Computed values

We ran GGA-PBEsol on NbTiN2 (space group P-6m2, #187) and found that its ρ × λ (directional average) is 10.88 10⁻¹⁶ Ω m², its in-plane ρ0 × λ (⊥ c) is 15.63 10⁻¹⁶ Ω m², its ρ × λ parallel to the c axis is 6.762 10⁻¹⁶ Ω m², its Poisson's ratio (Voigt–Reuss–Hill average) is 0.269, its longitudinal wave speed cL in a polycrystal is 8.761 km s⁻¹ and its transverse elastic wave velocity in the polycrystal is 4.923 km s⁻¹.
We ran GGA-PBEsol on Al3Ag (space group P4/mmm) and found that its ρ × λ (directional average) is 7.485 10⁻¹⁶ Ω m², its in-plane ρ0 × λ (⊥ c) is 6.593 10⁻¹⁶ Ω m², its ρ × λ parallel to the c axis is 10.26 10⁻¹⁶ Ω m², its Poisson's ratio (Voigt–Reuss–Hill average) is 0.300, its longitudinal wave speed cL in a polycrystal is 5.587 km s⁻¹ and its transverse elastic wave velocity in the polycrystal is 2.987 km s⁻¹.
When RuIrAgMo (space group P3m1, #156) is calculated with GGA-PBEsol, the ρ × λ (directional average) is 7.643 10⁻¹⁶ Ω m², the in-plane ρ0 × λ (⊥ c) is 6.165 10⁻¹⁶ Ω m², the ρ × λ parallel to the c axis is 14.68 10⁻¹⁶ Ω m², the Poisson's ratio (Voigt–Reuss–Hill average) is 0.332, the longitudinal wave speed cL in a polycrystal is 5.176 km s⁻¹ and the transverse elastic wave velocity in the polycrystal is 2.598 km s⁻¹.